Calculations on CH₂CCH₂(ads) on Mo(321) with detailed balance with unit sticking on r²SCAN+rVV10//rev-vdW-DF2 (remark: the same calculation in rev-vdW-DF2 missed its lab check on binding energies) yield a log10 of the thermal desorption rate constant k_des in s⁻¹ at 200 °C of -18.5, a log10 of the thermal desorption rate constant k_des in s⁻¹ at 300 °C of -12.2 and a log10 of the thermal desorption rate constant k_des in s⁻¹ at 400 °C of -7.8.
With r²SCAN+rVV10, we obtain for In ad-cluster of 5 atoms on Ru(0001) (lowest heaped or upright form) (remark: the program warned about an electronic state; the heaped form may be barely stable, or a saddle) a minimum In-In interatomic distance in the cluster of 2.90 Å, a shortest bond length to surface Ru of 2.61 Å, a total Bader charge of the cluster of 1.08 e, a sum of the Hirshfeld spin moments of the cluster atoms of 0.0 μ_B and a cluster–substrate binding energy excluding the relaxation of the detached cluster (positive = bound) of 10.66 eV.
With HISS, we obtain for interstitial Ga in InGaZnO4 [P2/m] (with its cations ordered, net spin 1 μB at charge +2 and 0 μB at charge +1, in a metastable form at charge +1) (remark: one charge is never the lowest (negative U); the same atoms are lower as another defect; such values missed their lab check) an emission FWHM at 0 K for hole capture in charge state +1 of 0.57 eV.
With HSE06 on r²SCAN geometries, we obtain for a recoil event initiated on the silicon sublattice of hexagonal SiC [P6₃mc] (4H polytype, on one of the polytype's inequivalent sites, bonded to 4 C, 192-atom cell at 0 K, kicked about 3° off the line of one of its bonds, towards that neighbour, 3° from pointing at a bonded neighbour, 109° from the c axis, on a line that passes 0.1 Å from the C atom 1.9 Å ahead, one trajectory after a recoil of 22.6 eV) (remark: not checked against measurements) a stored defect energy after relaxation of 6.42 eV.